First-principles data

| crystal | space group | theory | density of states within about 0.2 eV of the Fermi level [states/eV per atom] |
|---|---|---|---|
| Mg6PtAg2 | P-3m1 | HISS | 0.236 |